Calculated properties

We ran the RPA on formation and cohesion (on r2SCAN's orbitals) on Os2B3 in No. 194 and found that its formation energy E_f at the RPA level is -0.23 eV atom⁻¹ and its RPA atomization energy per atom is 7.06 eV atom⁻¹.